First-principles data

A neutral vacancy on the hafnium sublattice (V_Hf) in a sheet of HfZrNbS6 (36-atom cell) was studied in SG4, where its D(E) averaged from about 0.4 eV below to about 0.4 eV above E_F equals 0.065 states/eV per atom.
Neutral antisite carbon on the aluminum sublattice (C_Al) (site 1 of 2) in Hf4Nb2Al3C3 [C2/c, no. 15] (24-atom cell, from the pure elements) was studied in MACE-MPA-0 (machine-learned potential), where its defect formation energy equals 3.12 eV.
Within PBEsol, a platinum-for-nickel substitution (Pt_Ni) (site 1 of 3) in Co4Ni3Cu3 [P3m1, no. 156] (16.7% Pt) is found to have a D(E) averaged from about 0.4 eV below to about 0.4 eV above E_F of 0.971 states/eV per atom, a spin polarization ratio near the Fermi energy of -59.79 %, a total spin moment m_s of the cell of 16.42 μ_B and a largest local magnetic moment (spin contribution) of 1.748 μ_B.
Within WC, a (10-10)-oriented surface of Ni3Sn [P63/mmc, no. 194] (13.6 Å film) (remark: doubtful: it includes the strain energy of another functional's geometry) is found to have a surface formation energy of 1.72 J/m2.
A bismuth-for-tellurium substitution (Bi_Te) in a sheet of WSTe (1 in 12) was studied in HISS (remark: doubtful), where its CBM depth below vacuum equals 4.62 eV.
Neutral interstitial hydrogen (H_i) in Ti2Ge [P4/nmm, no. 129] (24-atom cell) was studied in LAK, where its D(E) averaged from about 0.4 eV below to about 0.4 eV above E_F equals 0.775 states/eV per atom.
Within HSE06, InGa3As2P2 [Pmm2, no. 25] is found to have a volume per atom of 22.9 A^3/atom.
K2Mn3S4 [P2/c, no. 13] was studied in HSE06 (remark: not the ground state), where its calculated largest spacing between adjacent energy levels near the Fermi level equals 2.450 eV, its calculated occupied-unoccupied gap equals 2.450 eV and its largest local magnetic moment (spin contribution) equals 4.468 μ_B.
Within HISS, TiNb3C2N2 [I4/mmm, no. 139] is found to have a calculated band gap E_g of 0.00 eV.
A film with its surfaces parallel to the (100) planes of Ta2WB2 (about 12 Å thick (on the ordered crystal's own axes), with Ti for the outermost Ta) was studied in HSE12s, where its WF equals 3.95 eV.
Rh substituting for Ru in WMoRu3Co3 [P-6m2] (1 in 9) was studied in HSE06, where its energy of substitution equals -0.48 eV.
The (11-20) surface of Mo2CoNi2Si4 [P-3m1] (7.5 Å film) was studied in r2SCAN, where its D(E) averaged from about 0.2 eV below to about 0.2 eV above E_F equals 0.864 states/eV per atom.
A sodium-for-palladium substitution (Na_Pd) in PdCoO2 delafossite (1 in 7) was studied in HSE06, where its energy of substitution equals -0.35 eV.
Within LDA, a sheet of PdCo2Ta4Se12 is found to have a largest local magnetic moment (spin contribution) of 0.000 μ_B.
A neutral vacancy on the scandium sublattice (V_Sc) (next to 2 As, 3 P and 1 Sb) in Sc6P3As2Sb [C2/m, no. 12] (36-atom cell) was studied in PBEsol (remark: doubtful: it relaxed to a cell whose proportions differ from the given one's by over 8%), where its D(E) averaged from about 0.4 eV below to about 0.4 eV above E_F equals 0.289 states/eV per atom.
An atomically thin sheet of epsilon-indium monoselenide (3 layers) was studied in rev-vdW-DF2, where its conduction-band effective mass equals 0.13 m0.
Within r2SCAN, a neutral C interstitial in Zr2TiN [Immm] (36-atom cell) is found to have a displacement d_max of the most displaced host atom of 0.246 angstrom.
Within HSE06, a (10-11)-oriented surface of PtAg [R-3m, no. 166] (9.6 Å film) (remark: doubtful: it includes the strain energy of another functional's geometry) is found to have a surface formation energy of 1.24 J/m2.
A film with its surfaces parallel to the (110) planes of Cs2RbScF6 (about 13 Å thick (on the ordered crystal's own axes)) was studied in r2SCAN, where its VBM depth below vacuum equals 7.45 eV.
Within r2SCAN, a (100)-oriented surface of Fe2CoNi3 [Cmmm, no. 65] (5.2 Å film) is found to have a largest local magnetic moment (spin contribution) of 3.271 μ_B.
Within HSE06, Y3Sc4N7 [Imm2, no. 44] is found to have a calculated largest spacing between adjacent energy levels near the Fermi level of 0.987 eV and a calculated occupied-unoccupied gap of 0.987 eV.
Within HSE06, a gold-for-platinum substitution (Au_Pt) in Pt3NiSe8 [R-3m, no. 166] (1 in 12) (remark: doubtful: it includes the strain energy of another functional's geometry) is found to have an energy of substitution of 2.44 eV.
Within mBEEF, a lanthanum-for-niobium substitution (La_Nb) in ferroelectric lithium niobate (1 in 8) is found to have a total spin moment m_s of the cell of 2 μ_B and a largest local magnetic moment (spin contribution) of 0.546 μ_B.
Within r2SCAN, a bismuth-for-cadmium substitution (Bi_Cd) (next to 4 Se) in MgCd4S3Se2 [Cm, no. 8] (1 in 12) is found to have a total spin moment m_s of the cell of 1 μ_B and a largest local magnetic moment (spin contribution) of 0.324 μ_B.
A chlorine-for-fluorine substitution (Cl_F) (site 3 of 3) in SrCrF5 [C2/c, no. 15] (1 in 20) was studied in r2SCAN, where its cell length a equals 9.511 angstrom, its lattice parameter b equals 6.635 angstrom, its lattice parameter c equals 7.645 angstrom, its mean distance between the dopant and the closest atom equals 2.313 angstrom and its relative variation of the volume per atom equals -0.266 %.
Ti2Te3 [C2/m] was studied in r2SCAN+SOC, where its D(E) averaged from about 0.2 eV below to about 0.2 eV above E_F equals 0.722 states/eV per atom.
Within r2SCAN, a (100)-oriented surface of Ti4CrGa3 [I4/mmm, no. 139] (8.5 Å film) is found to have a D(E) averaged from about 0.2 eV below to about 0.2 eV above E_F of 0.865 states/eV per atom.
CsCl-type LaAg [Pm-3m] was studied in PBEsol+D3(BJ), where its D(E) averaged from about 0.2 eV below to about 0.2 eV above E_F equals 1.107 states/eV per atom and its mean Fermi speed equals 4.424 10⁵ m/s.
Within PBEsol+DMFT, HfMnIr2 [Fm-3m, no. 225] is found to have a calculated band gap E_g of 0.00 eV.
Within HSE06, a neutral Ru interstitial in La8RuIrPt2 [P2/m] (24-atom cell, from the pure elements) (remark: doubtful: it includes the strain energy of another functional's geometry) is found to have a defect formation energy of -0.38 eV.
A zinc-for-indium substitution (Zn_In) (9-fold site) in Y3PtIn5 [P31m, no. 157] (1 in 15) was studied in r2SCAN, where its energy of substitution equals 0.15 eV.
YCuSTe [P21/c] was studied in HISS+SOC, where its conduction-band effective mass equals 0.47 m0.